First-principles data

Formula	System	Theory	Remark	Result
clean InAs(110) surface	reaction Si (adatom) + In (top layer) → Si (top layer) + In (adatom) (incorporation of an adatom), 1.57 nm² surface cell	r2SCAN+rVV10	not checked against measurements	E_inc (negative = favorable) -1.05 eV
clean InP(110) surface	reaction Zn (adatom) + In (top layer) → Zn (top layer) + In (adatom) (incorporation of an adatom), 1.47 nm² surface cell	r2SCAN+rVV10	not checked against measurements	E_inc (negative = favorable) -0.73 eV
clean As-terminated Si(001)-(2×1)	reaction Bi (adatom) + As (top layer) → Bi (top layer) + As (adatom) (incorporation of an adatom), 2.36 nm² surface cell	rev-vdW-DF2//r2SCAN+rVV10	not checked against measurements	E_inc (negative = favorable) 0.55 eV
unpassivated, adsorbate-free Ge(001) surface, 2×1	reaction Bi (adatom) + Ge (top layer) → Bi (top layer) + Ge (adatom) (incorporation of an adatom), 2.56 nm² surface cell	HSE06-D3(BJ)//r2SCAN+rVV10	not checked against measurements	E_inc (negative = favorable) -0.22 eV
clean AlAs(110) surface	reaction Zn (adatom) + Al (top layer) → Zn (top layer) + Al (adatom) (incorporation of an adatom), 1.36 nm² supercell	rev-vdW-DF2//r2SCAN+rVV10	not checked against measurements	incorporation energy (negative = favorable) 0.22 eV
clean As-terminated Si(001)-(2×1)	reaction S (adatom) + As (top layer) → S (top layer) + As (adatom) (incorporation of an adatom), 2.36 nm² surface cell	HSE06-D3(BJ)//r2SCAN+rVV10	not checked against measurements; includes a rearrangement of the surface	E_inc (negative = favorable) 0.66 eV
clean GaP(110)	reaction Mg (adatom) + Ga (top layer) → Mg (top layer) + Ga (adatom) (incorporation of an adatom), 1.25 nm² cell	ωB97M-V//r2SCAN+rVV10	not checked against measurements	E_inc (negative = favorable) -0.40 eV